{"formula": "hydrogen-passivated (2×1) reconstruction of the silicon (001) surface, outside the reaction site", "case": "reaction SiCl4(g) → SiCl3* + Cl* (dissociative adsorption; SiCl3 goes to the Ge atom and Cl to the Si atom) at neighbouring atoms of two dimers in one row (bare Si and bare Ge), 2.36 nm² surface cell", "xc": "transition-state theory on HSE06-D3(BJ)//r2SCAN+rVV10", "remark": "r2SCAN+rVV10 missed its lab check on barriers", "log rate (base 10, s⁻¹ per free site) with the gas at 1 Torr as the initial state, at 400 °C": 2.2, "log rate (base 10, s⁻¹ per free site) with the gas at 1 Torr as the initial state, at 600 °C": 2.2, "log rate (base 10, s⁻¹ per free site) with the gas at 1 Torr as the initial state, at 800 °C": 2.2, "log rate (base 10, s⁻¹ per free site) with the gas at 1 Torr as the initial state, at 1000 °C": 2.2, "log₁₀ of the first-order rate constant for reaction from the adsorbed state, in s⁻¹, at 400 °C": 9.7, "log₁₀ of the first-order rate constant for reaction from the adsorbed state, in s⁻¹, at 600 °C": 10.2}
{"formula": "tetragonal PbTiO3(001) film (space group P4mm) between two short-circuited SrO-terminated SrRuO3(001) electrodes", "case": "17 cation planes with TiO2 outermost, SrRuO3 (Pm-3m perovskite) strained to the film's in-plane cell, sharp-interface monodomain model", "xc": "LDA on r2SCAN+rVV10 geometries", "remark": "the same calculation in r2SCAN+rVV10 missed its lab check; sensitive to spin; carriers spilled into the film in r2SCAN+rVV10, so barriers and fields reflect a pinned band edge, not the interface; includes any change in the interface's bonding", "change in electron barrier height on polarisation reversal (pointing away from the electrode minus towards it) [eV]": 1.26}